First-principles data

When tetragonal (P42/nmc) Hf0.5Zr0.5O2 with Ca on 3.12% of the cation sites, compensating vacancies on 1.56% of the O sites and uncompensated vacancies on 1.56% of the O sites (stress-free, one quasi-random Zr16Hf15CaO62 cell) is calculated with r2SCAN+rVV10, the mean Born effective charge of Ca is 2.53 e, the mean Born effective charge of Hf is 5.31 e, the mean Born effective charge of Zr is 5.26 e and the mean Born effective charge of O is -2.68 e.
We ran r2SCAN+rVV10 on calcium and molybdenum co-doped tetragonal-phase HfO₂ (P42/nmc), at 3.12% and 3.12% of cation sites, respectively (fully relaxed, single Hf₃₀CaMoO₆₄ SQS) and found that its mean Born effective charge of Ca is 2.52 e, its mean Born effective charge of Hf is 5.27 e, its mean Born effective charge of Mo is 5.66 e and its mean Born effective charge of O is -2.60 e.